First-principles data

Task: estimate the DFT (r2SCAN) result for a neutral Mo vacancy in beta-HfMo2O8 (space group C2/c) (Mo-rich).
Answer: unrelaxed defect formation energy 17.34 eV and Δμ_tot 2 μB

Task: estimate the hybrid DFT (HSE06) result for the (0001) surface of Li2CeP2 (space group P-3m1) (ending in Li over P, from the bulk band edges).
Answer: electron affinity (EA) 2.48 eV

Task: estimate the r²SCAN with HSE06 band edges result for a S_F center in BaZn(CO3)F2 (space group P63/m) (under the most favorable growth conditions for the defect) (remark: further charges may be stable).
Answer: formation energy ΔEf with the Fermi level at the center of the bandgap 2.49 eV

Q: What does r²SCAN+rVV10 give for the (0001) facet of WS2 (tungsten(IV) sulfide) (space group P-6m2) (terminated by S over W, S, S, W, S and S)?
A: The γ_surf is 0.13 J/m^2.